First-principles data

NdNi3Ga2 (space group P-62m)
functional: r²SCAN
mass per unit volume: 8.29 g/cc
ΔE vs. competing phases: -10 meV per atom
density of states at the Fermi level: 0.65 per eV per atom